First-principles data

- reaction in which H3PO4 cleaves the Zr–N bond of Zr(OH)3-NHZr(OH)3, a model fragment of an oxidised zirconium nitride surface, in an aqueous medium, 3 additional explicit H₂O, etchant at 1 mol L⁻¹, path starting with binding of the new group at the metal center: PBE0-D3(BJ)/SMD//B3LYP-D4 (remark: this method missed its lab check; rough, as its top isn't a saddle; the metal has fewer neighbors than in many solids, so may react far more easily than its film; the metal may hold too few waters; ωB97M-V's barriers on metals are below measured ones; forms with a further bridge, which can be much lower, were left out) ΔG‡ at 25 °C (maximum rise in G from the reactants or any prior minimum) 58.3 kJ mol⁻¹, log10(k_Eyring/s⁻¹) per bond at 25 °C with 1 mol/L etchant 2.6
- SiH2(OSiH3)–OSiH3 + F⁻ reaction in water (Si–O cleavage, cluster model of HSQ), explicit solvation by 3 further H2O, 1 mol dm⁻³ etchant, by an associative mechanism: ωB97M-V/SMD//B3LYP-D4 (remark: this method missed its lab check; rough, as its top isn't a saddle) ΔG‡ at 25 °C (maximum rise in G from the reactants or any prior minimum) 117.9 kJ mol⁻¹, log10(k_Eyring/s⁻¹) per bond at 25 °C with 1 mol/L etchant -7.9, log_10 of the second-order transition-state theory rate constant per bond in M⁻¹ s⁻¹ (25 °C, dilute limit) -7.9
- Ge-N bond-breaking reaction in wet etching of an oxidized germanium nitride surface (modeled as the cluster Ge(OH)3-NH2) by aqueous HF2⁻, explicit solvation by 3 further H2O, 1 mol dm⁻³ etchant, by an associative mechanism: LC-ωPBE-D3(BJ)/SMD//B3LYP-D4 (remark: this method missed its lab check) ΔG‡ at 25 °C (maximum rise in G from the reactants or any prior minimum) 32.6 kJ mol⁻¹, log10(k_Eyring/s⁻¹) per bond at 25 °C with 1 mol/L etchant 7.1
- aqueous cleavage of the Sn-O bond of Sn(CH3)(OH)2-OSn(OH)2CH3 (a cluster model of a tin-oxo resist) by acetic acid, 3 additional explicit H₂O, etchant at 1 mol L⁻¹, path starting with binding of the new group at the metal center: ωB97M-V/C-PCM//B3LYP-D4 (remark: this method missed its lab check; rough, as its top isn't a saddle; the metal has fewer neighbors than in many solids, so may react far more easily than its film; the metal may hold too few waters; ωB97M-V's barriers on metals are below measured ones; forms with a further bridge, which can be much lower, were left out) ΔG‡ at 25 °C (maximum rise in G from the reactants or any prior minimum) 21.9 kJ mol⁻¹, log10(k_Eyring/s⁻¹) per bond at 25 °C with 1 mol/L etchant 9.0
- cleavage of the Si–O bond in Si(OH)3-OH by aqueous H2PO4⁻, explicit solvation by 3 further H2O, 1 mol dm⁻³ etchant, by an associative mechanism: ωB97M-V/C-PCM//B3LYP-D4 (remark: this method missed its lab check) ΔG‡ at 25 °C (maximum rise in G from the reactants or any prior minimum) 56.2 kJ mol⁻¹, log10(k_Eyring/s⁻¹) per bond at 25 °C with 1 mol/L etchant 2.9
- the aqueous oxidation of the Si-H bond of Si(SiH3)3-H (a cluster model of silicon) by H2O2, 3 further explicit waters, etchant at 1 mol/L, an alternative to the lowest path found, one-step oxidation: r²SCAN-D4/SMD//B3LYP-D4 (remark: this method missed its lab check; a closed shell was kept, though an open one is lower) ΔG‡ at 25 °C (maximum rise in G from the reactants or any prior minimum) 99.5 kJ mol⁻¹
- aqueous reaction in which a water molecule cleaves the B-O bond of B(OH)2-OSi(OH)3 (model cluster for borosilicate glass), associative pathway in pure water, 3 extra explicit H2O: DLPNO-CCSD(T)/CBS//B3LYP-D4 plus ωB97M-V/SMD solvation (remark: this method missed its lab check) ΔG‡ at 25 °C (maximum rise in G from the reactants or any prior minimum) 64.5 kJ mol⁻¹, base-10 logarithm of the per-bond Eyring rate (s⁻¹) in neat water at 25 °C 1.5
- ethylenediamine-promoted aqueous Si-Si hydrolysis in Si(OH)3-SiH3 (Si cluster model), explicit solvation by 3 further H2O, 1 mol dm⁻³ etchant, by an associative mechanism: LC-ωPBE-D3(BJ)/SMD//B3LYP-D4 (remark: this method missed its lab check) ΔG‡ at 25 °C (maximum rise in G from the reactants or any prior minimum) 57.3 kJ mol⁻¹, log10(k_Eyring/s⁻¹) per bond at 25 °C with 1 mol/L etchant 2.8
- neutral aqueous hydrolysis of ZrF3–OZr(OH)3 (a cluster mimicking ZrO2) at the Zr–O bond, neat H₂O, hydrolytic route, 3 added explicit H₂O: ωB97M-V/C-PCM//B3LYP-D4 (remark: this method missed its lab check; the metal has fewer neighbors than in many solids, so may react far more easily than its film; the metal may hold too few waters; ωB97M-V's barriers on metals are below measured ones; forms with a further bridge, which can be much lower, were left out) ΔG‡ at 25 °C (maximum rise in G from the reactants or any prior minimum) 51.0 kJ mol⁻¹, base-10 logarithm of the per-bond Eyring rate (s⁻¹) in neat water at 25 °C 3.9
- the aqueous cleavage of the Si-O bond of Si(OH)2-O in the ring Si(OH)2O(SiH2O)2 (a cluster model of strained SiO2) by OH⁻, 3 further explicit waters, etchant at 1 mol/L, associative path: ωB97M-V/SMD//B3LYP-D4 (remark: this method missed its lab check) ΔG‡ at 25 °C (maximum rise in G from the reactants or any prior minimum) 57.4 kJ mol⁻¹, log10(k_Eyring/s⁻¹) per bond at 25 °C with 1 mol/L etchant 2.7, log_10 of the second-order transition-state theory rate constant per bond in M⁻¹ s⁻¹ (25 °C, dilute limit) 5.7
- Si-N cleavage by F⁻(aq) + NH4⁺(aq) in Si(NH2)3-N(SiH3)2 (SiN cluster model), explicit solvation by 3 extra waters, 1 molar etchant in preassociated form, associative channel, distinct from the lowest channel identified: ωB97M-V/SMD//B3LYP-D4 (remark: this method missed its lab check; ωB97M-V's Si-N barriers are far below those from measured etch rates) ΔG‡ at 25 °C (maximum rise in G from the reactants or any prior minimum) 87.0 kJ mol⁻¹
- Si–O bond cleavage in Si(OSiH3)(OH)F-OSiH3 (a cluster model of SiO2) by OH⁻ in aqueous solution, associative alternative to the lowest reaction path identified, at 1 M etchant with 3 more explicit waters: ωB97M-V/SMD//B3LYP-D4 (remark: this method missed its lab check) ΔG‡ at 25 °C (maximum rise in G from the reactants or any prior minimum) 62.9 kJ mol⁻¹